the reaction SiN* → N* + Si* on Al-terminated γ-TiAl(110) was studied in harmonic transition-state theory on rev-vdW-DF2 (remark: this method missed its lab check on barriers), where its log10 kf(200 °C) in s⁻¹ equals 9.8, its log10 kf(300 °C) in s⁻¹ equals 10.3, its log10 kf(400 °C) in s⁻¹ equals 10.7 and its log₁₀(k_−1/s⁻¹), reverse step, per site with θ = 1 for each reacting adsorbate, T = 300 °C equals 9.3. the reaction Cu(CH3N(CH3)CH2CH(CH2)O)(dmap)* → Cu(dmap)* + CH3N(CH3)CH2CH(CH2)O* on Al-terminated θ-CuAl2(001) (dmap: 1-dimethylamino-2-propoxide) was studied in harmonic transition-state theory on rev-vdW-DF2 (remark: this method missed its lab check on barriers; a bond is so stretched that an adsorbate may be little more than its pieces; the barrier may be too low, as DFT didn't follow the whole path), where its log10 kf(200 °C) in s⁻¹ equals 11.1, its log10 kf(300 °C) in s⁻¹ equals 11.4 and its log10 kf(400 °C) in s⁻¹ equals 11.5. Within harmonic transition-state theory on optB88-vdW//rev-vdW-DF2, the surface reaction HCOO_ads → CO2_ads + H_ads on Rh(111) with 6.0 × 10¹⁴ cm⁻² of preadsorbed CO (1.01 nm² cell) (remark: the same calculation in rev-vdW-DF2 missed its lab check on clean surfaces' barriers; the barrier may be too high, as the path starts above the reactants' lowest state) is found to have a log10 kf(200 °C) in s⁻¹ of 3.0, a log10 kf(300 °C) in s⁻¹ of 5.0, a log10 kf(400 °C) in s⁻¹ of 6.3 and a log₁₀(k_−1/s⁻¹), reverse step, per site with θ = 1 for each reacting adsorbate, T = 300 °C of 3.0. the reaction C2H6* → 2 CH3* on N-terminated ε-TaN(10-11) was studied in harmonic transition-state theory on rev-vdW-DF2 (remark: this method missed its lab check on barriers), where its log10 kf(200 °C) in s⁻¹ equals -5.0, its log10 kf(300 °C) in s⁻¹ equals -1.9, its log10 kf(400 °C) in s⁻¹ equals 0.2, its log₁₀(k_−1/s⁻¹), reverse step, per site with θ = 1 for each reacting adsorbate, T = 300 °C equals -10.1 and its log10 of the probability of reaction per surface impingement from the gas at 300 °C equals -12.5. the reaction Ir(C2H4)2(acac)* → Ir(CH3C(O)CC(CH3)O)(C2H4)2* + H* on Ir(111) (acac: acetylacetonate) was studied in harmonic transition-state theory on RPBE//rev-vdW-DF2 (remark: it probably has a faster way to split; the reactant is unbound in this method, so this means little), where its log10 kf(200 °C) in s⁻¹ equals 9.4, its log10 kf(300 °C) in s⁻¹ equals 10.3 and its log10 kf(400 °C) in s⁻¹ equals 10.9. Within harmonic transition-state theory on optB88-vdW//rev-vdW-DF2, CH2C(a) → CHC(a) + H(a) on HfN(100)-Hf/N (remark: the same calculation in rev-vdW-DF2 missed its lab check on barriers; the program warned about an electronic state) is found to have a log10 kf(200 °C) in s⁻¹ of 11.0, a log10 kf(300 °C) in s⁻¹ of 11.5, a log10 kf(400 °C) in s⁻¹ of 11.7 and a log₁₀(k_−1/s⁻¹), reverse step, per site with θ = 1 for each reacting adsorbate, T = 300 °C of 6.5. CH3C* + O* → CH2C* + OH* on Ru(0001) was studied in harmonic transition-state theory on optB88-vdW//rev-vdW-DF2 (remark: the same calculation in rev-vdW-DF2 missed its lab check on barriers), where its log10 k_fwd (s⁻¹ per site, unit coverages) at 200 °C equals -4.2, its log10 k_fwd (s⁻¹ per site, unit coverages) at 300 °C equals -1.3, its log10 k_fwd (s⁻¹ per site, unit coverages) at 400 °C equals 0.7 and its log₁₀(k_−1/s⁻¹), reverse step, per site with θ = 1 for each reacting adsorbate, T = 300 °C equals 4.9. the reaction cyclo[C(CHCH2)CHCHCHCHCH]* → cyclo[C(CHCH)CHCHCHCHCH]* + H* on Mo(111) was studied in harmonic transition-state theory on rev-vdW-DF2 (remark: this method missed its lab check on barriers), where its log10 kf(200 °C) in s⁻¹ equals 5.5, its log10 kf(300 °C) in s⁻¹ equals 6.8, its log10 kf(400 °C) in s⁻¹ equals 7.7, its log₁₀(k_−1/s⁻¹), reverse step, per site with θ = 1 for each reacting adsorbate, T = 300 °C equals 5.5 and its log10 of the probability of reaction per surface impingement from the gas at 300 °C equals 0.0. the reaction SiH4* → SiH3* + H* on Si-terminated Mo3Si(110) was studied in harmonic transition-state theory on optB88-vdW//rev-vdW-DF2 (remark: the same calculation in rev-vdW-DF2 missed its lab check on barriers), where its log10 kf(200 °C) in s⁻¹ equals 10.9, its log10 kf(300 °C) in s⁻¹ equals 11.4, its log10 kf(400 °C) in s⁻¹ equals 11.7, its log₁₀(k_−1/s⁻¹), reverse step, per site with θ = 1 for each reacting adsorbate, T = 300 °C equals 13.1 and its log10 of the probability of reaction per surface impingement from the gas at 300 °C equals 0.0. TaI2* → TaI* + I* on the Si-terminated TaSi2(10-12) surface was studied in harmonic transition-state theory on r²SCAN+rVV10//rev-vdW-DF2 (remark: the same calculation in rev-vdW-DF2 missed its lab check on barriers; the surface itself rearranges), where its log10 kf(200 °C) in s⁻¹ equals 10.6, its log10 kf(300 °C) in s⁻¹ equals 11.0, its log10 kf(400 °C) in s⁻¹ equals 11.2 and its log₁₀(k_−1/s⁻¹), reverse step, per site with θ = 1 for each reacting adsorbate, T = 300 °C equals 9.6. Within harmonic transition-state theory on optB88-vdW//rev-vdW-DF2, MoO(OH)Cl2* decomposition to MoO2Cl2* + H* over Mo/N-terminated β-Mo2N(001) (remark: the same calculation in rev-vdW-DF2 missed its lab check on barriers) is found to have a log10 kf(200 °C) in s⁻¹ of 2.6, a log10 kf(300 °C) in s⁻¹ of 4.3, a log10 kf(400 °C) in s⁻¹ of 5.6 and a log₁₀(k_−1/s⁻¹), reverse step, per site with θ = 1 for each reacting adsorbate, T = 300 °C of -2.0. the reaction AlF2* → AlF* + F* on Al-terminated Al3Ti(110) was studied in harmonic transition-state theory on rev-vdW-DF2 (remark: this method missed its lab check on barriers), where its log10 kf(200 °C) in s⁻¹ equals 6.9, its log10 kf(300 °C) in s⁻¹ equals 8.0, its log10 kf(400 °C) in s⁻¹ equals 8.8 and its log₁₀(k_−1/s⁻¹), reverse step, per site with θ = 1 for each reacting adsorbate, T = 300 °C equals 12.2.